Simulation summary

## bare (0001) surface of α-Al2O3, ordered monolayer of the carboxylic acid C19H38O2 (R-COOH → RCOO* + H*, R = octadecyl, H* on a surface anion), 5.11 molecules/nm², 1 per cell
rev-vdW-DF2 results
remark: this kind of calculation missed its lab check; such tilts were far too large
chain tilt θ_t away from the perpendicular to the surface: 26 degrees

## bare W(110), ordered monolayer of the phosphonic acid C10H6F17O3P (R-PO(OH)2 → RPO3H* + ½ H2, R = 1H,1H,2H,2H-perfluorodecyl), 3.54 molecules per nm², 1 per cell
rev-vdW-DF2 results
remark: this kind of calculation missed its lab check; such tilts were far too large
chain tilt θ_t away from the perpendicular to the surface: 29 degrees

## bare Mo(110), ordered monolayer of the amine C12H27N (R-NH2 → RNH2*, R = dodecyl), 3.58 molecules per nm², 1 per cell
rev-vdW-DF2 results
remark: this kind of calculation missed its lab check; such tilts were far too large
chain tilt θ_t away from the perpendicular to the surface: 51 degrees

## pristine Co(0001), ordered monolayer of the sulfonic acid C8H18O3S (R-SO3H → RSO3* + ½ H2, R = octyl), 3.17 molecules/nm², 1 per cell
rev-vdW-DF2 results
remark: this kind of calculation missed its lab check; such tilts were far too large
chain tilt θ_t away from the perpendicular to the surface: 51 degrees

## bare Ru(0001), ordered monolayer of the phosphonic acid C8H19O3P (R-PO(OH)2 → RPO3* + H2, R = octyl), 3.17 molecules per nm², 1 per cell
rev-vdW-DF2 results
remark: this kind of calculation missed its lab check; such tilts were far too large
chain tilt θ_t away from the perpendicular to the surface: 51 degrees

## bare Ag(111), ordered monolayer of the phosphonic acid C10H6F17O3P (R-PO(OH)2 → RPO3H* + ½ H2, R = 1H,1H,2H,2H-perfluorodecyl), 3.47 molecules per nm², 1 per cell
rev-vdW-DF2 results
remark: this kind of calculation missed its lab check; such tilts were far too large
chain tilt θ_t away from the perpendicular to the surface: 34 degrees

## uncoated Cu2O(111) substrate, ordered monolayer of the thiol C4H10S (R-SH → RS* + H*, R = butyl, H* on a surface anion), 3.23 molecules/nm², 1 per cell
rev-vdW-DF2 results
remark: this kind of calculation missed its lab check; such tilts were far too large; a non-stoichiometric surface may be more stable; includes a rearrangement of the surface
chain tilt θ_t away from the perpendicular to the surface: 50 degrees

## clean TiO2 anatase (101), ordered monolayer of the alcohol C18H38O (R-OH → RO* + H*, R = octadecyl, H* on a surface anion), 2.58 molecules/nm², 1 per cell
rev-vdW-DF2 results
remark: this kind of calculation missed its lab check; such tilts were far too large; protons moved, so the layer isn't quite the equation's product
chain tilt θ_t away from the perpendicular to the surface: 64 degrees